At the DFT-r2SCAN level, Cd₂Hg₄TeS₃Se₂ (P1, triclinic) shows a mean distance from Te to its 4 nearest neighbours of 2.809 Å.
According to DFT-r2SCAN, Ag2HgSnS2TeSe (P1) has a mean distance from Te to its 4 nearest neighbours of 2.798 Å.
At the DFT-r2SCAN level, Mg₅ZnTe₂SSe₃ (P1, triclinic) shows a mean distance from Te to its 4 nearest neighbours of 2.740 Å.
At the DFT-HSE06 level, Cu₂CdSiSTe₃ (Cm, monoclinic) shows a mean distance from Te to its 4 nearest neighbours of 2.645 Å.
At the HSE06+D3 level, Be₄TeS₃ (Pm, monoclinic) shows a mean distance from Te to its 4 nearest neighbours of 2.416 Å and a mean distance from S to its 4 nearest neighbours of 2.121 Å.
According to DFT-HSE06, Mg₂HgTe₃ (Cc, monoclinic) has a mean distance from Te to its 4 nearest neighbours of 2.813 Å.
According to DFT-HSE06, Li₂Tl₂STe₂Se (C2, monoclinic) has a mean distance from Te to its 4 nearest neighbours of 2.798 Å and a mean distance from Se to its 4 nearest neighbours of 2.642 Å.
According to DFT-r2SCAN, BeZnTeS (Pm, monoclinic) has a mean distance from Te to its 4 nearest neighbours of 2.500 Å and a mean distance from S to its 4 nearest neighbours of 2.292 Å.
According to DFT-r2SCAN, Mg₂Zn₃Se₃Te₂ (Cm, monoclinic) has a mean distance from Te to its 4 nearest neighbours of 2.680 Å.
At the DFT-r2SCAN level, MgCdSeTe (Cc, monoclinic) shows a mean distance from Te to its 4 nearest neighbours of 2.807 Å.
According to DFT-HSE06, MgHgTe₂ (Cm, monoclinic) has a mean distance from Te to its 4 nearest neighbours of 2.820 Å.
According to DFT-r2SCAN, BeMg₃SeTeS₂ (Cm, monoclinic) has a mean distance from Te to its 4 nearest neighbours of 2.627 Å and a mean distance from S to its 4 nearest neighbours of 2.420 Å.
According to r2SCAN+D3(BJ), Li₂TeSeO₆F₂ (Cm, monoclinic) has a mean distance from Te to its 4 nearest neighbours of 1.814 Å.
At the DFT-r2SCAN level, Ti₄As₄TeSe₃ (C2, monoclinic) shows a mean distance from Te to its 4 nearest neighbours of 2.781 Å and a mean distance from Se to its 4 nearest neighbours of 2.702 Å.
According to DFT-HSE06, Cd₅ZnTe₄Se₂ (Cm, monoclinic) has a mean distance from Te to its 4 nearest neighbours of 2.802 Å.
At the DFT-PBEsol level, HgZn₄TeS₄ (P1, triclinic) shows a mean distance from Te to its 4 nearest neighbours of 2.628 Å.
At the DFT-r2SCAN level, Ag2In2TeSe3 (C2) shows a mean distance from Te to its 4 nearest neighbours of 2.786 Å and a mean distance from Se to its 4 nearest neighbours of 2.643 Å.
At the DFT-r2SCAN level, MgZn₃STe₂Se (Pmm2, orthorhombic) shows a mean distance from Te to its 4 nearest neighbours of 2.647 Å.
According to DFT-r2SCAN, MgCd₄Te₃S₂ (Cm, monoclinic) has a mean distance from Te to its 4 nearest neighbours of 2.812 Å and a mean distance from S to its 4 nearest neighbours of 2.568 Å.